{"formula": "In₀.₁₈₇₅Al₀.₃₁₂₅Ga₀.₅As/In₀.₅₆₂₅Ga₀.₄₃₇₅As₀.₀₆₂₅P₀.₉₃₇₅ heterojunction, strained to Al₀.₇₅Ga₀.₂₅As (001)", "xc": "HSE06 + spin-orbit coupling", "conduction band lineup (In₀.₅₆₂₅Ga₀.₄₃₇₅As₀.₀₆₂₅P₀.₉₃₇₅ measured from In₀.₁₈₇₅Al₀.₃₁₂₅Ga₀.₅As) [eV]": -0.0887, "valence band lineup (In₀.₁₈₇₅Al₀.₃₁₂₅Ga₀.₅As measured from In₀.₅₆₂₅Ga₀.₄₃₇₅As₀.₀₆₂₅P₀.₉₃₇₅) [eV]": 0.308, "calculated band gap of In₀.₁₈₇₅Al₀.₃₁₂₅Ga₀.₅As [eV]": 1.54, "calculated band gap of In₀.₅₆₂₅Ga₀.₄₃₇₅As₀.₀₆₂₅P₀.₉₃₇₅ [eV]": 1.76}
{"formula": "Cmcm NiB(110) on P4/nmm LaCuOS(102)", "xc": "r²SCAN+rVV10", "remark": "this method failed a lab check: work of separation", "W_sep [J m⁻²]": 1.85}
{"formula": "Fddd RuGa2(001) on Pnma BaBr2(001), fit 2", "xc": "r²SCAN+rVV10 with HSE06 band edges", "valence band lineup (RuGa₂ measured from BaBr₂) [eV]": 3.56, "conduction band lineup (RuGa₂ measured from BaBr₂) [eV]": -1.04}
{"formula": "Ga2GeSe", "sg": "I-42d", "xc": "HSE06", "smallest HSE06 direct gap between the first and second conduction bands near the band edge (up to 5 eV) [eV]": 0.72}
{"formula": "sillenite Bi₁₂SiO₂₀ (110) covered by fcc Ag (110)", "xc": "r²SCAN+rVV10", "remark": "this method failed a lab check: work of separation", "W_sep [J m⁻²]": 0.702}
{"formula": "hexagonal Hf₃Al₃C₅ (0001) covered by cubic Pd₁₃Te₃ (111)", "xc": "r²SCAN+rVV10", "W_sep [J m⁻²]": 3.73, "minimum distance across the interface d_min [angstrom]": 2.28, "work function of Pd₁₃Te₃ minus that of Hf₃Al₃C₅ [eV]": 1.46}
{"formula": "cubic PbSe (100) covered by hexagonal Re (101̄0)", "xc": "r²SCAN+rVV10", "remark": "this method failed a lab check: work of separation", "W_sep [J m⁻²]": 2.13}
{"formula": "In₀.₇₅Al₀.₁₈₇₅Ga₀.₀₆₂₅P/ZnCdS (Zn content 31.25%) heterojunction, strained to GaAs (110)", "xc": "HSE06 + spin-orbit coupling", "valence band lineup (In₀.₇₅Al₀.₁₈₇₅Ga₀.₀₆₂₅P measured from Zn₀.₃₁₂₅Cd₀.₆₈₇₅S) [eV]": 0.986, "calculated band gap of In₀.₇₅Al₀.₁₈₇₅Ga₀.₀₆₂₅P [eV]": 1.89, "calculated band gap of Zn₀.₃₁₂₅Cd₀.₆₈₇₅S [eV]": 2.36}
{"formula": "tetragonal CuGaSe₂ (110)/tetragonal AlGaAs₂ (100) [zincblende (110)] junction", "xc": "r²SCAN+rVV10 with HSE06 band edges", "valence band lineup (CuGaSe₂ measured from AlGaAs₂) [eV]": -0.143, "conduction band lineup (CuGaSe₂ measured from AlGaAs₂) [eV]": -0.529}
{"formula": "MgNb on amorphous SiO2", "xc": "r2SCAN", "remark": "a learned potential made the glass", "effective metal work function [eV]": 3.49, "vacuum work function of the electrode cleaved from the insulator [eV]": 3.33, "work of separation W_sep without relaxation [J m⁻²]": 1.48}
{"formula": "β-NaN₃ (112̄0) covered by orthorhombic TiGe₂ (111)", "xc": "r²SCAN+rVV10", "minimum distance across the interface d_min [angstrom]": 2.42, "interface dipole potential step ΔV [eV]": 0.502}
{"formula": "P6422 TaSi2(0001) on P6/mmm LaCu2(0001)", "xc": "r²SCAN+rVV10", "W_sep [J m⁻²]": 3.80, "minimum distance across the interface d_min [angstrom]": 2.28, "work function of TaSi₂ minus that of LaCu₂ [eV]": 0.0734}